Calculated properties

| compound | space group | system | method | remark | result |
|---|---|---|---|---|---|
| CoDyC(001) surface | P4₂/mmc | terminated by CoC over Dy | DFT-r2SCAN | - | work function 5.25 eV |
| Pd₈Ge(100) surface | I4/mmm | terminated by Pd₂Ge over 3 Pd and, on the other side, terminated by 3 Pd over 3 Pd | DFT-r2SCAN | - | mean surface energy 1.60 J/m²; mean tensile surface stress averaged over directions 1.5 N/m |
| Na₃BP₂ | P2₁/c | Si(B) defect | r2SCAN with HSE06 band edges | - | zero phonon line (hole capture at charge -1) 1.53 eV; relaxation energy (hole capture at charge -1) 0.65 eV; mean phonon energy (hole capture at charge -1) 36 meV; lower bound on the Huang Rhys factor (hole capture at charge -1) 17.9; classical barrier to nonradiative capture (hole capture at charge -1) 0.30 eV; emission peak if radiative (hole capture at charge -1) 0.88 eV |
| 4H-SiC | P63mc | interstitial F next to interstitial O | DFT-HSE06 | - | binding energy (positive if they attract) (Fermi level at the valence band's top) 1.18 eV; binding energy (positive if they attract) (Fermi level at mid-gap) 1.23 eV; binding energy (positive if they attract) (Fermi level at the conduction band's bottom) -0.06 eV; binding energy (positive if they attract) (between neutral defects) 1.95 eV |
| Ga2O3 | - | P migration by the interstitial mechanism, β-phase, charge +5 | DFT-r2SCAN | In r2SCAN a form with the displaced host atom further from the guest, or the host further rearranged, lies up to 0.2 eV below the lowest compact form; this method missed its lab check | migration barrier (along [0 1 0]) 2.39 eV |
| La3Ir0.875Ta0.125O7 | Cmcm | random alloy | DFT-r2SCAN | - | volume 14.6 Å³ per atom |
| La6MoO12 | R-3 | interstitial La | r2SCAN with HSE06 band edges | further charges may be stable | emission width at 300 K (hole capture at charge +2) 0.63 eV |
| CoLa₂Ba₂Te₂O₁₂(0001) surface | R3̄ | terminated by Ba over 3 O | r2SCAN+U | - | moment within spheres of topmost atoms (Co) 2.61 μB |